First-principles data

r2SCAN meta-GGA run on Ge2Si5C in Amm2 finished: DOS near EF (about ±0.4 eV) = 0.072 states/eV per atom
HSE06 hybrid DFT run on ZrTiTa2N4 in Pmm2, neutral tantalum-on-titanium antisite defect, 32-atom cell, from the pure elements (remark: doubtful: it includes the strain energy of another functional's geometry) finished: ΔEf = 1.1 eV
r2SCAN meta-GGA run on Ti2TaNi2Al5 in P4/mbm finished: formation energy = -0.5 eV/atom
SevenNet-l3i5 (machine-learned potential) run on CoCuSnBi in P3m1 (remark: without LO-TO splitting) finished: highest phonon wavenumber at q = 0 (without LO–TO splitting) = 225 cm^-1
HSEsol run on BaCu2Al3 in Cmcm, neutral vacancy on the barium sublattice, 24-atom cell finished: DOS near EF (about ±0.4 eV) = 0.278 states/eV per atom
DFT-LDA run on Zr3Se2 in I4/mmm, carbon-on-selenium substitution, 6.25% C finished: DOS near EF (about ±0.4 eV) = 0.617 states/eV per atom
mBEEF run on NbMoSe4 in C2/m (remark: doubtful: it includes the strain energy of another functional's geometry) finished: formation energy = -0.7 eV/atom
r2SCAN+rVV10 run on Sc3C(11-20) slab in R-3m, 8.2 Å film finished: WF = 3.2 eV